Simulation summary

silicon-I, Ga-Co pair (Ga_Si–Co_i), charge 0, spin 1, about C3v symmetry, nucleus: Si with 4 Si at 2.35 to 2.36 Å, 4.49 Å from the atom with the most spin, mean of 6 alike
functional: DD-PBE0 on HSE06 geometries
remark: the isotropic part lacks core polarization
isotropic ²⁹Si hyperfine parameter A_iso: -5.31 MHz
²⁹Si anisotropic hyperfine parameter b (with A∥ = a + 2b): -0.75 MHz

zinc-blende SiGe in F-43m, Mn on Si's site, an ordered alloy, charge -1, spin 2, about Cs symmetry, nucleus: Si with 4 Ge at 2.39 to 2.41 Å, 3.94 Å from the atom with the most spin, mean of 2 alike
functional: HSE06
remark: may be spin-contaminated; the isotropic part lacks core polarization
isotropic ²⁹Si hyperfine parameter A_iso: -4.10 MHz
²⁹Si anisotropic hyperfine parameter b (with A∥ = a + 2b): 0.26 MHz

4H-silicon carbide, Cl-Ti pair (Cl_C–Ti_Si), 4H polytype, charge +1, spin 1, on the quasi-cubic site of C and the quasi-cubic site of Si, about Cs symmetry, nucleus: Si with 4 C at 1.88 to 1.90 Å, 5.68 Å from the atom with the most spin
functional: HSE06
remark: the ground state is unsure; the isotropic part lacks core polarization
isotropic ²⁹Si hyperfine parameter A_iso: -41.8 MHz
²⁹Si anisotropic hyperfine parameter b (with A∥ = a + 2b): -1.07 MHz

Si2N2O in Cmc21, N on O's site next to N on O's site, charge +1, spin 1/2, about Cs symmetry, nucleus: Si with 4 N at 1.69 to 1.84 Å, 1.84 Å from the atom with the most spin, mean of 2 alike
functional: r²SCAN on HSE06 geometries
remark: the isotropic part lacks core polarization
isotropic ²⁹Si hyperfine parameter A_iso: 17.4 MHz
²⁹Si anisotropic hyperfine parameter b (with A∥ = a + 2b): 0.62 MHz

tetragonal hafnium orthosilicate in #141, Sn replacing Hf (Sn_Hf), charge +1, spin 1/2, about C1 symmetry, nucleus: Si with 4 O at 1.60 to 1.66 Å, 1.66 Å from the atom with the most spin
functional: DD-PBE0 on HSE06 geometries
remark: the isotropic part lacks core polarization
isotropic ²⁹Si hyperfine parameter A_iso: 22.0 MHz
²⁹Si anisotropic hyperfine parameter b (with A∥ = a + 2b): -0.89 MHz

tetragonal zirconium orthosilicate in #141, vacancy-vacancy pair (V_O–V_O), charge +1, spin 1/2, about C2v symmetry, nucleus: Si with 4 O at 1.63 to 1.65 Å, 5.47 Å from the atom with the most spin, mean of 2 alike
functional: r²SCAN on HSE06 geometries
remark: the isotropic part lacks core polarization
isotropic ²⁹Si hyperfine parameter A_iso: -11.7 MHz
²⁹Si anisotropic hyperfine parameter b (with A∥ = a + 2b): -0.49 MHz

ordered Hf0.5Zr0.5O2 in #7, C-Si pair (C_O–Si_Hf), polar orthorhombic phase, Hf and Zr in alternate (001) planes, charge +1, spin 1/2, on the O site with 2 Hf and 1 Zr at a mean 2.11 Å, about C1 symmetry, nucleus: Si with 3 O at 1.65 to 1.70 Å and 1 C at 1.85 Å, part of the defect, 1.85 Å from the atom with the most spin
functional: DD-PBE0 on HSE06 geometries
remark: the isotropic part lacks core polarization
isotropic ²⁹Si hyperfine parameter A_iso: 43.5 MHz
²⁹Si anisotropic hyperfine parameter b (with A∥ = a + 2b): -2.99 MHz

α-quartz silicon dioxide, Hf-N pair (Hf_Si–N_O), charge +2, spin 1/2, about C1 symmetry, nucleus: Si with 3 O at 1.58 to 1.70 Å and 1 N at 1.80 Å, 1.8 Å from the atom with the most spin
functional: r²SCAN on HSE06 geometries
remark: the isotropic part lacks core polarization
isotropic ²⁹Si hyperfine parameter A_iso: 17.3 MHz
²⁹Si anisotropic hyperfine parameter b (with A∥ = a + 2b): -1.50 MHz

monoclinic ZrO2 in P21/c, Si on Zr's site next to Ti on Zr's site, charge -1, spin 1/2, about C1 symmetry, nucleus: Si with 4 O at 1.64 to 1.71 Å and 1 Ti at 2.84 Å, part of the defect, 2.84 Å from the atom with the most spin
functional: DD-PBE0 on HSE06 geometries
remark: the isotropic part lacks core polarization
isotropic ²⁹Si hyperfine parameter A_iso: -5.65 MHz
²⁹Si anisotropic hyperfine parameter b (with A∥ = a + 2b): -0.61 MHz